{"compound": "monoclinic TaCl4 (tantalum tetrachloride)", "space_group": "C2/m", "system": "structure from r2SCAN with the rVV10 vdW correction", "method": "RPA", "cohesive energy [eV per atom]": 4.00}
{"compound": "half-Heusler CoZrSb", "space_group": "F-43m", "method": "DFT (r2SCAN)", "cohesive energy [eV per atom]": 5.06}
{"compound": "monoclinic Li2SO4·H2O", "space_group": "P2_1", "method": "DFT (r2SCAN)", "cohesive energy [eV per atom]": 4.22}
{"compound": "orthorhombic BiPS4 (bismuth thiophosphate)", "space_group": "Ibca", "method": "DFT (r2SCAN)", "cohesive energy [eV per atom]": 3.27}
{"compound": "spinel cadmium chromium sulfide", "space_group": "Fd-3m", "method": "DFT (r2SCAN)", "cohesive energy [eV per atom]": 3.84}
{"compound": "zinc-blende ZnS", "space_group": "F-43m", "system": "on the r2SCAN structure", "measured": "cohesive energy 3.11 eV per atom (zincblende)", "method": "RPA", "cohesive energy [eV per atom]": 2.95}
{"compound": "MnP-type nickel monosilicide", "method": "r2SCAN+rVV10", "cohesive energy [eV per atom]": 5.35}
{"compound": "Ba2TiGe2O8", "space_group": "Cmm2", "method": "DFT (r2SCAN)", "cohesive energy [eV per atom]": 5.71}
{"compound": "orthorhombic VNa3B6O13", "space_group": "P2_12_12_1", "method": "DFT (r2SCAN)", "cohesive energy [eV per atom]": 6.08}
{"compound": "InAlP2", "space_group": "I-42d", "method": "r2SCAN+rVV10", "cohesive energy [eV per atom]": 3.91}
{"compound": "wolframite indium tantalate", "space_group": "P2/c", "method": "DFT (r2SCAN)", "cohesive energy [eV per atom]": 6.22}
{"compound": "LBO (LiB3O5)", "space_group": "Pna21", "method": "r2SCAN+rVV10", "cohesive energy [eV per atom]": 6.48}
{"compound": "monoclinic LiN3 (lithium azide)", "space_group": "C2/m", "method": "DFT (r2SCAN)", "cohesive energy [eV per atom]": 4.15}
{"compound": "hexagonal Cr2GaC (chromium gallium carbide)", "space_group": "P6_3/mmc", "method": "r2SCAN+rVV10", "cohesive energy [eV per atom]": 4.68}
{"compound": "α-NiS", "space_group": "P63/mmc", "measured": "NiS (phase not stated): cohesive energy 189 kcal/mol", "method": "DFT (r2SCAN)", "cohesive energy [eV per atom]": 4.29}
{"compound": "perovskite potassium cobalt fluoride", "method": "DFT (r2SCAN)", "cohesive energy [eV per atom]": 4.26}
{"compound": "BaH2", "space_group": "Pnma", "method": "r2SCAN+rVV10", "cohesive energy [eV per atom]": 2.96}
{"compound": "tetragonal bismuth oxychloride", "space_group": "P4/nmm", "method": "DFT (r2SCAN)", "cohesive energy [eV per atom]": 3.53}
{"compound": "tetragonal TiCu2Rb2S4", "space_group": "P4_2/mcm", "method": "DFT (r2SCAN)", "cohesive energy [eV per atom]": 4.10}
{"compound": "FeB-type thorium monosilicide", "method": "r2SCAN+rVV10", "cohesive energy [eV per atom]": 6.31}
{"compound": "SbO2", "space_group": "Pna21", "measured": "SbO2 (phase not stated): cohesive energy 4.1853 eV per atom (0 K)", "method": "r2SCAN+rVV10", "cohesive energy [eV per atom]": 4.40}
{"compound": "rhombohedral LiNO3 (lithium nitrate)", "space_group": "R-3c", "method": "DFT (r2SCAN)", "cohesive energy [eV per atom]": 4.01}
{"compound": "Ta4AlC3", "space_group": "P63/mmc", "method": "r2SCAN+rVV10", "cohesive energy [eV per atom]": 8.21}
{"compound": "B2 AuY", "method": "r2SCAN+rVV10", "cohesive energy [eV per atom]": 4.98}
{"compound": "monoclinic Nb2K3AsSe11", "space_group": "Cc", "method": "DFT (r2SCAN)", "cohesive energy [eV per atom]": 3.57}
{"compound": "tetragonal BaMn2As2 (barium manganese arsenide)", "space_group": "I4/mmm", "method": "DFT (r2SCAN)", "cohesive energy [eV per atom]": 3.84}
{"compound": "orthorhombic AuLa", "space_group": "Pnma", "method": "DFT (r2SCAN)", "cohesive energy [eV per atom]": 4.56}
{"compound": "monoclinic InKSe2", "space_group": "C2/c", "method": "r2SCAN+rVV10", "cohesive energy [eV per atom]": 3.34}
{"compound": "tetragonal ThOS (thorium oxysulfide)", "space_group": "P4/nmm", "method": "r2SCAN+rVV10", "cohesive energy [eV per atom]": 7.50}
{"compound": "orthorhombic BiSeI (bismuth selenoiodide)", "space_group": "Pnma", "method": "DFT (r2SCAN)", "cohesive energy [eV per atom]": 2.51}
{"compound": "Cu3Au-type Au3Pd", "method": "DFT (r2SCAN)", "cohesive energy [eV per atom]": 3.65}
{"compound": "rhombohedral Ca2N (dicalcium nitride)", "space_group": "R-3m", "method": "r2SCAN+rVV10", "cohesive energy [eV per atom]": 4.01}